Relaxed structures from a DFT study of B on Si's site at the Si core of the 30° Shockley partial in SiC (F-43m)

They can include metastable forms and reference structures, such as a clean host or a free molecule. Learned potentials proposed many of the starting structures, and made any amorphous part.

The defect in the dipole's cell (BC288Si287, charge +1), relaxed in r2SCAN:
576
Lattice="16.4965 -15.1155 0.7512 15.6266 15.1155 -0.6638 0 0 12.3218" pbc="T T T"
C 9.606 7.23 -0.272
Si 20.339 5.349 -0.161
C 20.322 7.224 -0.171
Si 11.4 7.859 -0.194
Si 22.093 7.853 -0.231
C 11.415 9.762 -0.181
Si 13.273 2.825 -0.088
Si 18.616 2.831 -0.07
C 13.222 4.712 -0.141
C 18.573 4.714 -0.119
Si 15.002 5.338 -0.119
C 14.985 7.226 -0.134
Si 16.765 7.851 -0.129
C 16.768 9.738 -0.108
Si 13.213 10.376 -0.118
Si 18.546 10.361 -0.126
C 18.564 12.246 -0.076
C 13.254 12.271 -0.056
Si 11.669 0.299 0.043
Si 16.944 0.312 0.039
C 16.856 2.197 -0.048
Si 15.057 12.9 -0.031
C 9.975 -0.364 0.116
Si 9.989 -2.254 0.229
Si 20.64 -2.186 0.189
C 22.521 -5.332 0.322
C 24.325 -2.761 0.344
C 6.464 -5.399 0.45
Si 8.254 -4.818 0.364
Si 24.313 -4.685 0.392
C 8.273 -2.998 0.359
Si 4.704 -2.237 0.544
Si 26.143 -2.17 0.644
C 4.73 -0.34 0.654
Si 3.042 0.317 0.737
C 31.656 -0.319 0.824
C 26.285 -0.279 0.937
Si 29.898 0.323 0.871
C 3.233 2.209 0.909
Si 5.056 2.818 0.972
Si 26.517 2.903 1.134
C 5.096 4.712 1.057
C 26.543 4.768 1.168
Si 6.902 5.316 1.19
Si 8.706 7.87 1.242
C 7.366 -0.504 1.258
C 8.784 2.144 1.318
C 24.747 2.344 1.26
C 10.524 4.701 1.329
Si 22.997 5.379 1.284
C 22.987 7.246 1.291
Si 10.565 2.808 1.386
Si 21.267 2.85 1.415
C 15.904 4.711 1.43
C 21.237 4.728 1.371
Si 12.312 5.336 1.381
Si 17.677 5.34 1.421
C 12.301 7.23 1.361
C 17.657 7.224 1.408
Si 14.089 7.854 1.402
Si 19.432 7.851 1.38
C 14.1 9.746 1.423
C 19.429 9.73 1.397
Si 15.888 10.371 1.441
C 23.09 -0.311 1.52
C 14.183 2.196 1.477
C 19.517 2.205 1.477
Si 15.953 2.826 1.48
C 15.926 12.262 1.498
Si 17.715 12.894 1.49
C 12.53 -0.325 1.622
C 17.856 -0.318 1.593
Si 9 0.267 1.571
Si 14.285 0.31 1.588
Si 19.609 0.322 1.565
Si 24.723 0.529 1.591
C 14.39 -12.901 1.681
Si 16.18 -12.271 1.664
C 16.227 -10.382 1.727
Si 18.016 -9.755 1.74
Si 16.222 -4.718 1.74
C 16.178 -2.833 1.692
Si 12.612 -2.21 1.708
Si 17.947 -2.203 1.69
Si 12.69 -9.733 1.776
C 12.691 -7.855 1.795
C 18.031 -7.864 1.765
Si 14.466 -7.229 1.764
Si 19.819 -7.24 1.802
C 14.448 -5.346 1.753
C 19.812 -5.347 1.784
Si 10.889 -4.735 1.815
Si 21.598 -4.715 1.834
C 10.857 -2.854 1.78
C 21.56 -2.824 1.773
Si 7.358 -2.306 1.839
Si 23.335 -2.165 1.796
C 23.414 -7.887 1.92
Si 9.137 -7.249 1.893
C 9.126 -5.382 1.907
C 25.218 -5.331 1.966
Si 5.576 -4.767 2.006
C 5.588 -2.896 2.034
Si 27.022 -4.726 2.104
Si 5.793 0.271 2.112
C 27.062 -2.83 2.174
Si 28.88 -2.215 2.249
C 2.179 -0.326 2.268
Si 0.432 0.316 2.313
C 29.023 -0.32 2.399
Si 27.297 0.33 2.479
C 5.986 2.151 2.503
C 27.376 2.228 2.636
Si 25.663 5.391 2.729
Si 7.815 2.742 2.781
Si 23.89 2.951 2.827
C 7.811 4.662 2.767
C 23.88 4.799 2.817
Si 9.605 5.318 2.842
C 9.606 7.227 2.809
C 13.219 4.709 2.94
Si 20.343 5.352 2.918
C 14.984 7.226 2.947
C 20.325 7.229 2.909
Si 11.401 7.853 2.888
Si 22.096 7.863 2.851
C 11.418 9.751 2.905
C 11.484 2.183 2.969
C 16.861 2.198 3.034
C 22.167 2.226 2.956
Si 13.266 2.82 2.995
Si 18.62 2.832 3.01
C 18.577 4.715 2.962
Si 15.001 5.337 2.962
Si 16.767 7.853 2.952
C 16.773 9.742 2.973
Si 13.214 10.371 2.967
Si 18.556 10.367 2.955
C 13.256 12.265 3.034
C 18.595 12.259 3.003
C 15.201 -0.32 3.136
C 20.497 -0.311 3.14
Si 11.587 0.302 3.136
Si 16.955 0.313 3.121
Si 22.227 0.337 3.064
Si 15.055 12.897 3.055
C 17.054 -12.904 3.192
Si 13.529 -12.26 3.243
Si 18.853 -12.276 3.208
C 13.516 -2.839 3.247
Si 15.277 -2.205 3.221
C 9.792 -0.344 3.217
C 13.567 -10.373 3.299
C 18.903 -10.385 3.281
Si 20.7 -9.765 3.338
Si 15.348 -9.747 3.277
C 15.355 -7.86 3.3
Si 11.805 -7.232 3.348
Si 17.137 -7.234 3.301
C 11.788 -5.356 3.34
C 17.123 -5.346 3.29
Si 13.555 -4.721 3.294
Si 18.903 -4.721 3.307
C 18.859 -2.832 3.256
Si 9.945 -2.22 3.314
Si 20.632 -2.198 3.273
C 10.034 -7.864 3.408
C 20.72 -7.867 3.356
Si 22.515 -7.243 3.433
C 22.522 -5.331 3.401
C 24.331 -2.749 3.416
C 6.457 -5.379 3.532
Si 8.219 -4.737 3.451
Si 24.317 -4.683 3.469
C 8.18 -2.82 3.451
Si 4.764 -2.246 3.621
Si 26.179 -2.19 3.715
C 4.939 -0.352 3.712
Si 3.138 0.302 3.802
C 31.653 -0.323 3.919
C 26.426 -0.316 4.021
Si 29.914 0.321 3.967
Si 24.784 0.531 3.965
C 3.255 2.196 3.984
Si 5.07 2.807 4.046
C 5.102 4.707 4.131
Si 26.545 2.911 4.211
C 26.554 4.774 4.246
C 24.788 2.346 4.347
Si 6.904 5.314 4.267
Si 8.706 7.868 4.321
C 8.75 2.125 4.417
C 10.516 4.692 4.413
Si 22.994 5.391 4.375
C 12.299 7.225 4.444
C 22.986 7.253 4.378
Si 10.551 2.794 4.474
Si 21.268 2.853 4.493
C 15.905 4.711 4.51
C 21.238 4.73 4.453
Si 12.308 5.33 4.464
Si 17.677 5.34 4.501
C 17.657 7.223 4.489
Si 19.431 7.849 4.461
Si 14.089 7.851 4.484
C 14.1 9.744 4.507
C 19.427 9.727 4.482
Si 15.889 10.37 4.523
C 23.214 -0.271 4.639
C 14.186 2.196 4.555
C 19.52 2.205 4.56
Si 15.954 2.826 4.559
C 15.927 12.261 4.579
Si 17.718 12.895 4.565
Si 16.182 -12.268 4.745
C 12.538 -0.327 4.671
C 17.855 -0.317 4.686
Si 14.29 0.31 4.651
Si 19.604 0.322 4.66
C 14.395 -12.9 4.763
C 16.229 -10.379 4.808
Si 18.017 -9.751 4.821
C 18.032 -7.86 4.845
Si 14.469 -7.227 4.846
C 14.449 -5.344 4.836
Si 16.223 -4.718 4.823
C 10.858 -2.858 4.836
C 16.179 -2.832 4.776
Si 12.613 -2.212 4.775
Si 17.947 -2.204 4.775
Si 8.928 0.26 4.823
Si 12.699 -9.728 4.856
C 12.694 -7.852 4.878
Si 19.821 -7.237 4.882
C 19.817 -5.342 4.865
Si 10.891 -4.736 4.882
Si 21.605 -4.71 4.912
C 21.579 -2.811 4.851
Si 23.365 -2.152 4.882
C 23.414 -7.888 4.999
Si 9.138 -7.247 4.956
C 9.127 -5.383 4.954
C 25.217 -5.332 5.046
Si 5.573 -4.773 5.1
C 5.575 -2.905 5.148
Si 7.336 -2.299 5.101
Si 27.023 -4.735 5.188
C 27.062 -2.84 5.261
Si 28.88 -2.215 5.337
C 2.192 -0.324 5.32
Si 0.44 0.315 5.379
Si 5.717 0.288 5.365
C 29.02 -0.318 5.498
Si 27.294 0.343 5.549
C 5.953 2.175 5.602
C 7.338 -0.492 5.68
C 27.389 2.231 5.716
C 7.805 4.671 5.849
Si 25.664 5.395 5.806
Si 7.795 2.757 5.872
Si 23.897 2.92 5.888
C 23.89 4.775 5.898
Si 9.603 5.32 5.924
C 9.605 7.229 5.889
Si 22.094 7.853 5.937
C 11.5 2.185 6.048
C 22.171 2.235 6.035
C 13.222 4.712 6.021
C 18.575 4.714 6.043
Si 15.002 5.338 6.042
Si 20.341 5.349 6.001
C 14.984 7.225 6.028
C 20.323 7.224 5.991
Si 11.4 7.854 5.972
Si 16.765 7.851 6.033
C 11.416 9.754 5.991
Si 18.546 10.361 6.036
Si 22.268 0.364 6.133
C 16.859 2.198 6.115
Si 13.272 2.825 6.073
Si 18.619 2.832 6.092
C 16.768 9.737 6.054
Si 13.214 10.372 6.05
C 18.565 12.246 6.087
C 13.255 12.267 6.12
Si 15.059 12.898 6.139
C 15.186 -0.318 6.22
C 20.537 -0.306 6.22
Si 11.669 0.3 6.205
Si 16.948 0.313 6.207
C 17.058 -12.905 6.27
Si 13.54 -12.259 6.325
Si 18.858 -12.277 6.284
C 13.506 -2.834 6.329
C 18.869 -2.828 6.336
Si 15.271 -2.203 6.302
C 9.975 -0.364 6.277
C 13.571 -10.373 6.379
C 18.905 -10.385 6.357
Si 20.702 -9.769 6.415
Si 15.351 -9.745 6.358
C 15.358 -7.859 6.381
C 20.721 -7.869 6.435
Si 11.802 -7.227 6.428
Si 17.139 -7.232 6.383
C 11.78 -5.35 6.422
C 17.127 -5.344 6.37
Si 13.551 -4.718 6.375
Si 18.907 -4.718 6.388
Si 9.989 -2.253 6.39
Si 20.645 -2.196 6.353
C 10.026 -7.852 6.488
Si 22.515 -7.246 6.513
C 22.52 -5.335 6.482
Si 8.254 -4.817 6.526
C 8.273 -2.997 6.521
C 24.322 -2.762 6.5
C 6.465 -5.398 6.615
Si 24.312 -4.692 6.55
Si 4.704 -2.237 6.707
Si 26.153 -2.204 6.783
C 4.73 -0.34 6.817
Si 3.042 0.317 6.902
C 26.32 -0.303 7.029
C 31.662 -0.321 7.005
Si 29.908 0.322 7.054
C 3.232 2.209 7.072
Si 5.056 2.818 7.134
C 5.096 4.712 7.219
Si 26.553 2.906 7.28
C 26.549 4.765 7.321
C 7.366 -0.504 7.42
Si 24.768 0.512 7.38
C 24.782 2.304 7.422
Si 6.902 5.316 7.352
Si 8.705 7.869 7.403
C 8.784 2.144 7.479
Si 10.565 2.808 7.547
C 10.524 4.701 7.491
C 21.238 4.729 7.534
Si 12.312 5.335 7.544
Si 23 5.372 7.46
C 12.301 7.228 7.525
C 22.989 7.24 7.462
Si 19.431 7.851 7.541
C 14.182 2.196 7.638
C 19.523 2.205 7.639
Si 15.952 2.826 7.641
Si 21.269 2.854 7.579
C 15.903 4.711 7.591
Si 17.676 5.341 7.582
C 17.657 7.224 7.569
Si 14.09 7.853 7.565
C 14.101 9.744 7.589
C 19.429 9.73 7.558
Si 15.889 10.369 7.605
Si 9 0.267 7.732
Si 14.284 0.31 7.749
Si 19.628 0.324 7.745
C 15.926 12.26 7.665
Si 17.715 12.894 7.654
C 14.397 -12.901 7.848
Si 16.185 -12.271 7.828
C 12.529 -0.325 7.783
C 17.87 -0.315 7.762
C 23.202 -0.283 7.75
C 16.23 -10.381 7.889
Si 18.018 -9.754 7.902
Si 12.697 -9.732 7.934
C 18.033 -7.862 7.926
Si 14.468 -7.228 7.925
C 14.45 -5.345 7.914
C 19.816 -5.342 7.945
Si 16.225 -4.717 7.902
C 10.857 -2.854 7.942
C 16.183 -2.831 7.854
C 21.577 -2.813 7.933
Si 12.612 -2.21 7.869
Si 17.954 -2.201 7.855
C 12.693 -7.855 7.955
Si 19.821 -7.238 7.963
Si 10.889 -4.735 7.976
Si 21.603 -4.713 7.995
Si 7.358 -2.306 8.001
Si 23.362 -2.179 7.977
C 23.413 -7.887 8.082
Si 9.138 -7.251 8.057
C 9.126 -5.384 8.069
C 25.214 -5.331 8.128
Si 5.576 -4.767 8.169
C 5.588 -2.896 8.196
Si 27.014 -4.72 8.271
C 27.04 -2.811 8.343
Si 5.794 0.272 8.273
Si 28.86 -2.212 8.417
C 2.179 -0.327 8.435
Si 0.431 0.316 8.483
C 28.958 -0.313 8.572
Si 27.223 0.369 8.669
C 5.986 2.152 8.665
C 27.376 2.242 8.796
Si 7.815 2.742 8.942
C 7.811 4.663 8.928
Si 25.665 5.375 8.891
Si 23.89 2.881 9.016
C 23.896 4.744 8.982
Si 9.605 5.319 9.003
C 9.605 7.229 8.97
Si 22.095 7.862 9.014
C 11.483 2.183 9.13
C 22.16 2.231 9.117
C 13.219 4.708 9.102
C 18.575 4.716 9.122
Si 15.001 5.337 9.123
Si 20.34 5.352 9.08
C 14.985 7.225 9.108
C 20.323 7.229 9.07
Si 11.399 7.858 9.051
Si 16.767 7.852 9.113
C 16.774 9.741 9.134
C 11.413 9.76 9.067
Si 13.211 10.375 9.128
Si 18.556 10.367 9.116
C 16.859 2.198 9.192
Si 13.266 2.82 9.156
Si 18.618 2.834 9.171
C 13.245 12.269 9.195
C 18.596 12.258 9.165
Si 15.046 12.898 9.216
C 15.2 -0.32 9.295
C 20.552 -0.303 9.31
Si 11.586 0.301 9.297
Si 16.954 0.313 9.281
Si 22.296 0.37 9.278
C 17.054 -12.904 9.358
Si 13.532 -12.257 9.407
Si 18.853 -12.276 9.371
C 18.903 -10.384 9.443
Si 15.348 -9.745 9.439
C 13.515 -2.841 9.408
C 18.872 -2.825 9.418
Si 15.277 -2.205 9.381
Si 20.65 -2.19 9.44
C 9.791 -0.345 9.378
C 13.565 -10.373 9.46
Si 20.7 -9.765 9.5
C 15.356 -7.859 9.461
C 20.72 -7.866 9.517
Si 11.803 -7.238 9.509
Si 17.138 -7.232 9.463
C 11.787 -5.361 9.501
C 17.127 -5.343 9.451
Si 13.554 -4.723 9.455
Si 18.909 -4.715 9.47
Si 9.945 -2.221 9.475
C 10.033 -7.877 9.568
Si 22.513 -7.243 9.595
C 22.518 -5.333 9.563
Si 8.218 -4.738 9.612
Si 24.309 -4.689 9.634
C 8.18 -2.821 9.612
C 24.311 -2.768 9.58
C 6.457 -5.38 9.694
Si 4.765 -2.245 9.782
Si 26.109 -2.147 9.873
C 4.941 -0.351 9.873
Si 3.14 0.302 9.964
C 31.627 -0.32 10.079
C 26.132 -0.217 10.127
Si 29.877 0.325 10.132
C 3.257 2.197 10.145
Si 5.071 2.808 10.207
C 5.102 4.707 10.292
Si 26.509 2.872 10.372
C 26.535 4.745 10.409
Si 6.904 5.316 10.428
B 24.739 0.555 10.492
C 24.768 2.164 10.507
Si 22.997 5.374 10.533
C 22.987 7.241 10.532
Si 8.706 7.871 10.483
C 8.751 2.125 10.578
Si 10.552 2.795 10.635
C 10.517 4.693 10.574
C 21.234 4.73 10.611
Si 12.308 5.331 10.624
C 12.299 7.226 10.603
C 17.656 7.222 10.649
Si 19.43 7.849 10.622
Si 14.089 7.852 10.644
C 19.427 9.727 10.642
C 14.185 2.195 10.715
C 19.514 2.205 10.716
Si 15.953 2.826 10.719
Si 21.26 2.854 10.661
C 15.904 4.711 10.671
Si 17.676 5.34 10.662
C 14.101 9.744 10.665
Si 15.889 10.37 10.682
C 15.927 12.261 10.735
Si 17.717 12.895 10.723
C 12.536 -0.328 10.831
C 17.854 -0.317 10.836
C 23.339 -0.204 10.814
Si 14.288 0.309 10.81
Si 19.607 0.322 10.818
C 14.384 -12.899 10.928
Si 16.176 -12.268 10.909
C 16.179 -2.833 10.936
Si 12.612 -2.213 10.936
Si 17.948 -2.202 10.934
C 16.226 -10.379 10.97
Si 12.686 -9.743 11.019
Si 18.015 -9.75 10.983
C 12.687 -7.862 11.039
C 18.033 -7.858 11.007
Si 14.464 -7.232 11.007
Si 19.823 -7.232 11.044
C 14.447 -5.348 10.997
C 19.822 -5.334 11.027
Si 10.89 -4.739 11.043
Si 16.222 -4.719 10.983
C 10.858 -2.86 10.996
C 21.595 -2.788 11.017
Si 8.929 0.26 10.984
Si 9.137 -7.255 11.116
C 9.127 -5.389 11.113
Si 21.612 -4.697 11.077
Si 23.391 -2.116 11.055
C 23.415 -7.887 11.16
C 25.214 -5.329 11.207
Si 5.573 -4.772 11.26
Si 27.012 -4.71 11.343
C 5.576 -2.905 11.308
Si 7.336 -2.299 11.262
C 27.035 -2.798 11.411
Si 28.854 -2.203 11.491
C 2.189 -0.324 11.476
Si 0.435 0.317 11.532
Si 5.718 0.288 11.526
C 28.934 -0.305 11.639
Si 27.172 0.368 11.728
C 7.339 -0.492 11.841
C 5.954 2.176 11.763
C 27.36 2.239 11.887
Si 7.796 2.757 12.033
Si 23.885 2.879 12.05
C 7.806 4.671 12.01
C 23.887 4.753 12.044
Si 25.655 5.382 11.969
Si 9.603 5.321 12.084
C 11.501 2.185 12.209
C 22.15 2.228 12.193
Si 22.271 0.354 12.286
C 17.056 -12.904 12.429
Si 18.857 -12.277 12.444
C 15.183 -0.319 12.377
C 20.521 -0.302 12.358
Si 13.518 -12.261 12.489
C 13.562 -10.376 12.542
C 18.904 -10.385 12.517
Si 15.344 -9.748 12.52
C 15.355 -7.861 12.542
Si 17.137 -7.233 12.543
C 17.125 -5.345 12.531
Si 13.549 -4.72 12.536
Si 18.906 -4.717 12.549
C 13.505 -2.836 12.489
C 18.865 -2.828 12.495
Si 15.269 -2.205 12.461
Si 20.702 -9.769 12.576
C 10.023 -7.86 12.648
C 20.721 -7.869 12.596
Si 11.798 -7.233 12.59
C 11.778 -5.353 12.582
Si 22.515 -7.244 12.673
